Computed values

Task: estimate the SevenNet-0 (machine-learned potential) result for the (100) surface of CeOs2Si2 in I4/mmm (6.2 Å film).
Answer: surface energy per unit area 1.7 J m-2

Q: What does GGA-PBEsol give for Sn$_2$PbCaO$_6$ in No. 123?
A: The volume per atom is 13 A^3/atom.